Ca5Ga2HI in No. 140; PBEsol; G 21 GPa; Young's modulus (Y) 51 GPa
SrSc5As5S in P4/mmm; r2SCAN; cell volume per atom 21.7 A^3/atom
BeZn2Si3As6 in Fdd2, (100) surface, slab: large; the study of adsorption in HSE06+D4 (starting from r²SCAN's structures); H adsorption energy (HSE06+D4) -0.22 eV
Y(NH2)3 in No. 148; r2SCAN; ρ_calc 2.32 g/cm^3; E_hull (compound itself excluded from the hull) -25 meV/atom; crystal binding energy relative to isolated atoms 3.94 eV/atom
Y3Rh2 in No. 127; PBEsol; ρ_calc 7.12 g/cm^3; E_hull (compound itself excluded from the hull) 44 meV/atom; DOS at the Fermi level 0.64 per eV per atom
TlTmHfSe4 in No. 2; r²SCAN+rVV10; K0 34 GPa
Na2Ti5B12 in No. 166; r²SCAN+rVV10; cell volume per atom 9.9 A^3/atom
Co4GeB in No. 62, (001) slab; r2SCAN; Ead (intact H2O, r2SCAN) -0.61 eV
HfTi2N3 in P63/mmc, (10-11) surface; r2SCAN; surface energy σ 2.05 J m⁻²
Tl2Ti2O7 in No. 227; r2SCAN; ΔEf -2.09 eV/atom
Rb6Cu3Mn2TaSe4S8 in No. 70, (001) slab; r2SCAN; E_vac − E_VBM 4.28 eV
AlPS4 in No. 82; HSE06+D3; net magnetization 0.00 Bohr magnetons per atom